Computed values

harmonic transition-state theory on RPBE//rev-vdW-DF2 run on surface dissociation step N2H4(ad) → 2 NH2(ad) on ruthenium(10-11) finished: log10 of the forward rate constant in s⁻¹ at 200 °C = 9.4, log10 of the forward rate constant in s⁻¹ at 300 °C = 10.0, log10 of the forward rate constant in s⁻¹ at 400 °C = 10.5, log10 kb (s⁻¹ per site, unit coverages) at 300 °C = -8.0, log10 of the reactive sticking probability at 300 °C = -0.1